First-principles data

AlN, P_i, net charge -1 e
functional: HSE06 (partly with r²SCAN force constants) + T-matrix
remark: not checked against measurements; the defect's scattering is probably a little low; a charged defect's resonance can depend on the cell's size
lowest resonant phonon-scattering frequency, sharp or broad, from the scattering phase shifts: 2.9 THz

3C-CSi, Y_Si, defect charge +1, spin magnetic moment 2 μ_B
functional: r²SCAN + T-matrix
remark: not checked against measurements; the defect's scattering is probably a little low; a charged defect's resonance can depend on the cell's size; leaves out scattering by the defect's spin or reorientation
lowest resonant phonon-scattering frequency, sharp or broad, from the scattering phase shifts: 2.8 THz

Ge, Si_i, charge-neutral
functional: r²SCAN + T-matrix
remark: not checked against measurements
lowest resonant phonon-scattering frequency, sharp or broad, from the scattering phase shifts: 1.4 THz

α-Al2O3 (R-3c), Sc_Al, charge-neutral
functional: PBEsol (partly with r²SCAN force constants) + T-matrix
remark: not checked against measurements
lowest resonant phonon-scattering frequency, sharp or broad, from the scattering phase shifts: 7.1 THz

c-BN, vacancy on N's site, net charge +1 e
functional: PBEsol (partly with r²SCAN force constants) + T-matrix
remark: not checked against measurements; the defect's scattering is probably a little low; a charged defect's resonance can depend on the cell's size; from a small supercell, whose images affect the defect strongly; a lower structure may have been missed; this charge state may not be the stable one
lowest resonant phonon-scattering frequency, sharp or broad, from the scattering phase shifts: 12 THz

beta-Ga2O3, La_Ga, Ga_oct site, q = 0
functional: HSE06 (partly with r²SCAN force constants) + T-matrix
remark: not checked against measurements
lowest resonant phonon-scattering frequency, sharp or broad, from the scattering phase shifts: 1.5 THz

GaN, Au_Ga, defect charge +1, spin magnetic moment 3 μ_B
functional: HSE06 (partly with r²SCAN force constants) + T-matrix
remark: not checked against measurements; the defect's scattering is probably a little low; a charged defect's resonance can depend on the cell's size; leaves out scattering by the defect's spin or reorientation; from a small supercell, whose images affect the defect strongly
lowest resonant phonon-scattering frequency, sharp or broad, from the scattering phase shifts: 2.3 THz

MgO (Fm-3m), Sb on Mg's site, charge -1
functional: HSE06 (partly with r²SCAN force constants) + T-matrix
remark: not checked against measurements; the defect's scattering is probably a little low; a charged defect's resonance can depend on the cell's size
lowest resonant phonon-scattering frequency, sharp or broad, from the scattering phase shifts: 1.8 THz

rutile O2Sn, Fe_Sn, defect charge +1, spin magnetic moment 3 μ_B
functional: r²SCAN + T-matrix
remark: not checked against measurements; the defect's scattering is probably a little low; a charged defect's resonance can depend on the cell's size; leaves out scattering by the defect's spin or reorientation; the change in the bonds probably reaches beyond the atoms calculated
lowest resonant phonon-scattering frequency, sharp or broad, from the scattering phase shifts: 6.1 THz

bixbyite In2O3 (Ia-3), Cu on In's site, S6-symmetric In site, neutral, 2 unpaired electrons
functional: r²SCAN + T-matrix
remark: not checked against measurements; leaves out scattering by the defect's spin or reorientation
lowest resonant phonon-scattering frequency, sharp or broad, from the scattering phase shifts: 4.1 THz

SeZn, vacancy on Zn's site, net charge -2 e
functional: HSE06 (partly with r²SCAN force constants) + T-matrix
remark: not checked against measurements; the defect's scattering is probably a little low; a charged defect's resonance can depend on the cell's size; a lower structure may have been missed; this charge state may not be the stable one
lowest resonant phonon-scattering frequency, sharp or broad, from the scattering phase shifts: 2.9 THz

GaInO4Zn (R3m), Mg_Zn, ordered cell, neutral defect
functional: r²SCAN + T-matrix
remark: not checked against measurements; the real, disordered material conducts heat much less well
lowest resonant phonon-scattering frequency, sharp or broad, from the scattering phase shifts: 4.8 THz

GaP, H_P, neutral, H relaxed off-center, resembling a vacancy-interstitial pair
functional: r²SCAN + T-matrix
remark: not checked against measurements
lowest resonant phonon-scattering frequency, sharp or broad, from the scattering phase shifts: 2.2 THz

β-N4Si3 (P63/m), Se_N, site: N, Wyckoff 2c (3-fold axis), charge state: -1
functional: PBEsol (partly with r²SCAN force constants) + T-matrix
remark: not checked against measurements; the defect's scattering is probably a little low; a charged defect's resonance can depend on the cell's size; this method makes the pure crystal's conductivity far too high
lowest resonant phonon-scattering frequency, sharp or broad, from the scattering phase shifts: 4.0 THz

monoclinic HfO2 (P21/c), As_O, threefold-coordinated O site, charge state -1, As displaced off-site on relaxation
functional: HSE06 (partly with r²SCAN force constants) + T-matrix
remark: not checked against measurements; the defect's scattering is probably a little low; a charged defect's resonance can depend on the cell's size; the host's anharmonic force constants fit less well than usual
lowest resonant phonon-scattering frequency, sharp or broad, from the scattering phase shifts: 2.2 THz

AlAs, Cu_i, net charge +1 e
functional: PBEsol (partly with r²SCAN force constants) + T-matrix
remark: not checked against measurements; the defect's scattering is probably a little low; a charged defect's resonance can depend on the cell's size
lowest resonant phonon-scattering frequency, sharp or broad, from the scattering phase shifts: 1.7 THz

InN, H_N, net charge +2 e
functional: r²SCAN + T-matrix
remark: not checked against measurements; the defect's scattering is probably a little low; a charged defect's resonance can depend on the cell's size; rough, as an atom is too loosely held to be harmonic
lowest resonant phonon-scattering frequency, sharp or broad, from the scattering phase shifts: 1.5 THz

AsGa, Ba_Ga, net charge -1, off-centre Ba in the optimised geometry
functional: HSE06 (partly with r²SCAN force constants) + T-matrix
remark: not checked against measurements; the defect's scattering is probably a little low; a charged defect's resonance can depend on the cell's size; from a small supercell, whose images affect the defect strongly; rough, as an atom is too loosely held to be harmonic
lowest resonant phonon-scattering frequency, sharp or broad, from the scattering phase shifts: 0.66 THz

TeZn, vacancy on Te's site, net charge +2 e
functional: HSE06 (partly with r²SCAN force constants) + T-matrix
remark: not checked against measurements; the defect's scattering is probably a little low; a charged defect's resonance can depend on the cell's size; a lower structure may have been missed; this charge state may not be the stable one
lowest resonant phonon-scattering frequency, sharp or broad, from the scattering phase shifts: 2.5 THz

zinc-blende AlP (F-43m), O_i, charge-neutral
functional: r²SCAN + T-matrix
remark: not checked against measurements; rough, as an atom is too loosely held to be harmonic; its structure depends on the supercell's size
lowest resonant phonon-scattering frequency, sharp or broad, from the scattering phase shifts: 0.47 THz

zinc-blende BP, Ta_B, uncharged, 2 unpaired e⁻
functional: r²SCAN + T-matrix
remark: not checked against measurements; leaves out scattering by the defect's spin or reorientation
lowest resonant phonon-scattering frequency, sharp or broad, from the scattering phase shifts: 2.6 THz

AlSb, O_i, net charge -2 e
functional: PBEsol (partly with r²SCAN force constants) + T-matrix
remark: not checked against measurements; the defect's scattering is probably a little low; a charged defect's resonance can depend on the cell's size
lowest resonant phonon-scattering frequency, sharp or broad, from the scattering phase shifts: 2.8 THz

C (Fd-3m), Pd_C, net charge +2 e
functional: r²SCAN + T-matrix
remark: not checked against measurements
lowest resonant phonon-scattering frequency, sharp or broad, from the scattering phase shifts: 5.8 THz

diamond cubic Si (Fd-3m), interstitial Zn, charge +1, 1 unpaired electron
functional: HSE06 (partly with r²SCAN force constants) + T-matrix
remark: not checked against measurements; leaves out scattering by the defect's spin or reorientation
lowest resonant phonon-scattering frequency, sharp or broad, from the scattering phase shifts: 2.7 THz